Calculated properties

1. GaInSc<sub>3</sub>N<sub>5</sub> (Cm, monoclinic): DFT (PBE) electron effective mass 0.46 m_e
2. GaBiTe<sub>3</sub> (C2/m, monoclinic): DFT (PBEsol) volume 29.6 Å³/atom
3. Ag<sub>2</sub>S (P4<sub>3</sub>2<sub>1</sub>2, tetragonal), (100) facet, thickness t = 4.5 Å: DFT-LDA (remark: doubtful: it includes the strain energy of another functional's geometry) surface energy 0.54 J/m2
4. MgO, (110) thin film, with a thickness of about 7 Å: TPSS electron affinity 2.43 eV
5. Cu<sub>2</sub>ScN<sub>2</sub>Cl (P-6m2, hexagonal), neutral V<sub>Cl</sub>, 24-atom supercell: DFT-LDA density of states within about 0.4 eV of the Fermi level 0.760 states/eV per atom
6. trirutile Ta<sub>2</sub>MgO<sub>6</sub>, (100) facet, thickness t = 9.5 Å: DFT (PBE) electron affinity 4.80 eV
7. WMo<sub>3</sub>S<sub>4</sub>Te<sub>4</sub>, nanosheet: DFT (PBE) formation energy -0.49 eV/atom
8. Zn6Se3TeS2 (P2): PBE+rVV10L+U (remark: doubtful: it includes the strain energy of another functional's geometry) energy of mixing from Zn2SeTe and Zn2SeS in the P2 structure 14.58 meV/atom
9. MoWSe<sub>4</sub> (Pmmn, orthorhombic), Bi<sub>Se</sub> (next to 2 Mo and 1 W), 12.5% Bi-doped: r2SCAN+D3(BJ) lattice constant a 3.304 Å, lattice constant b 13.55 Å, lattice constant c 5.722 Å, mean distance from the doped site to its 3 nearest neighbours 2.884 Å, change in volume per atom 4.094 %
10. Al<sub>2</sub>InN<sub>3</sub> (P3m1, trigonal), neutral V<sub>Al</sub> (site 3 of 4), 36-atom supercell: DFT (PBEsol) mean outward shift of the defect site's first shell of neighbours 0.396 Å, largest shift of a host atom 0.432 Å
11. Nb<sub>4</sub>AsP<sub>3</sub> (P1, triclinic): DFT (PBEsol) (remark: doubtful: it includes the strain energy of another functional's geometry) energy of mixing from NbP and NbAs in the I41md structure 11.17 meV/atom
12. CuPt-ordered In<sub>2</sub>PAs, (11-20) facet, thickness t = 8.5 Å: HSE06@PBE ionization potential 5.39 eV
13. double perovskite NbScBa<sub>2</sub>O<sub>6</sub>, Hf<sub>Nb</sub>, site fraction 1/4: DFT (PBE) (remark: doubtful) net spin moment of the cell 0.005 μB, largest spin moment on one atom 0.000 μB
14. alpha-SrSi<sub>2</sub>, (001) facet, thickness t = 8.1 Å: revPBE work function 3.11 eV
15. HfTe2 (P-3m1), sheet, 3 layers: r2SCAN meta-GGA work function 4.85 eV
16. FeSbO4 (Cmmm), neutral O vacancy (next to 2 Fe and 1 Sb), 24-atom cell: DFT (PBEsol) mean outward shift of the defect site's first shell of neighbours -0.140 Å, largest shift of a host atom 0.627 Å
17. CsGeBrI<sub>2</sub> (Pmm2, orthorhombic), Se<sub>I</sub> (site 1 of 3), 12.5% Se-doped: DFT (PBEsol) lattice constant a 5.566 Å, lattice constant b 8.069 Å, lattice constant c 8.293 Å, mean distance from the doped site to its 2 nearest neighbours 2.518 Å, change in volume per atom -3.124 %
18. TiHfO<sub>4</sub> (P2<sub>1</sub>2<sub>1</sub>2, orthorhombic), (010) facet, thickness t = 10.2 Å: HSEsol electron affinity 3.43 eV
19. Al<sub>3</sub>In<sub>5</sub>P<sub>8</sub> (R3m, rhombohedral), neutral V<sub>In</sub> (site 1 of 5), 48-atom supercell: DFT (PBEsol) (remark: doubtful: the moment doesn't fit the electron count, so bands are partly filled on this k-mesh) net spin moment of the cell 0.556 μB, largest spin moment on one atom 0.082 μB
20. Zr<sub>3</sub>Mg, (111) thin film, approx. thickness 10 Å, Sn instead of the outermost Mg: DFT (PBEsol) mean distance to the nearest neighbour 3.035 Å, height between the outermost atoms 7.970 Å, distance from a replaced site to the nearest atom of the rest of the film 3.136 Å
21. Sb<sub>4</sub>SeTe<sub>5</sub> (C2/m, monoclinic), (010) facet, thickness t = 6.3 Å: WC (remark: doubtful: it includes the strain energy of another functional's geometry) surface energy 0.51 J/m2
22. Ti<sub>8</sub>CN<sub>3</sub> (C222, orthorhombic): DFT (PBEsol) formation energy -1.28 eV/atom
23. Ni<sub>2</sub>Co<sub>2</sub>Zr<sub>3</sub>Si<sub>5</sub> (Pmm2, orthorhombic): RPBE (remark: doubtful: the average over energy may be far from the value at the Fermi level itself, and can even change the other way) density of states within about 0.4 eV of the Fermi level 0.385 states/eV per atom
24. Cu3Au-type Ni<sub>3</sub>Mn, (111) facet, thickness t = 4.0 Å: DFT (PBEsol) magnetic moment 1.41 μB/atom
25. GaInNAs (R3m, rhombohedral), neutral V<sub>N</sub>, 28-atom supercell: DFT (PBE) (remark: doubtful) density of states within about 0.4 eV of the Fermi level 0.194 states/eV per atom
26. SnCuAg<sub>2</sub> (P2<sub>1</sub>/m, monoclinic): DFT (PBE) volume 17.9 Å³/atom
27. VSiC<sub>2</sub> (P3m1, trigonal), Bi<sub>V</sub> (site 2 of 2), 25% Bi-doped: r2SCAN+SOC density of states within about 0.4 eV of the Fermi level 0.240 states/eV per atom
28. Ge<sub>4</sub>Si (C2/m, monoclinic), (001) facet, film thickness: 5.5 Å, termination: H: DFT (PBE) ionization potential 5.18 eV
29. In5P3As2 (I-4m2), (100) surface, 6.3 Å film: SevenNet-0 (machine-learned potential) surface energy 0.47 J/m2
30. HgCd<sub>2</sub>Mg<sub>2</sub>TeSe<sub>4</sub> (C2, monoclinic): r2SCAN meta-GGA shortest distance between two atoms 2.570 Å
31. In4Se3S (Pm), sheet, 2 layers: r2SCAN+D3(BJ) theoretical smallest direct gap 1.597 eV
32. chalcopyrite GaCuSe<sub>2</sub>, (110) facet, thickness t = 5.9 Å: DFT (PBE) ionization potential 5.22 eV